substrate-free HfO2 film 8 cation layers thick, cut parallel to the (112) plane of the tetragonal P42/nmc crystal, indexed on a 3.6 × 3.6 × 5.2 Å cell, bare
functional: r2SCAN+rVV10
remark: not checked against measurements; it may have no barrier to the lower form; only metastable
surface energy γ (mean of both faces): 2.09 J m-2
energy above the bulk monoclinic (P21/c) polymorph: 720.0 meV per cation
E_rel with respect to the lowest minimum located for this film: 86 meV per cation
magnitude of the vacuum-level step across the film: 0.03 eV

unsupported (110) nanosheet comprising 8 cationic layers of m-ZrO2 (P21/c), with 3 × (O added as a peroxide) on each face per 39 Å² cell
functional: r2SCAN on r2SCAN+rVV10 geometries
remark: not checked against measurements
surface energy γ (mean of both faces, relative to the crystal and free O2 at 0 K): 2.16 J m-2
ΔE vs. bulk m-phase (P21/c) and free O2 at 0 K: 649.7 meV per cation
ΔE per O added as peroxide (from bare film + O2, ΔE < 0 favourable): 0.536 eV
magnitude of the vacuum-level step across the film: 0.00 eV

a free-standing (101) film of 8 cation layers cut from polar orthorhombic (Pca21) Hf0.5Zr0.5O2, polar axis c, Hf and Zr in alternate planes, at -3% biaxial strain, with 1 × (OH⁻ added on the positive face and H⁺ added on the negative face) per 35 Å² cell
functional: LDA on r2SCAN+rVV10 geometries
remark: not checked against measurements
surface energy γ (mean of both faces, relative to the equally strained crystal and free H2O at 0 K): 1.23 J m-2
energy relative to the bulk monoclinic (P21/c) phase without strain and free H2O at 0 K: 410.1 meV per cation
energy of the corresponding bulk at the same strain with respect to unstrained monoclinic (P21/c) bulk: 78.1 meV per cation

CuAl (space group C2/m), (201) slab, outer planes as cut: Al/Al/AlCu/Cu3 at depths of 0.0/0.7/0.8/1.5 Å, axes: 12.1 × 4.1 × 6.9 Å
functional: optB88-vdW//rev-vdW-DF2
remark: not checked against measurements
surface energy γ (at mid-range chemical potentials): 1.41 J m-2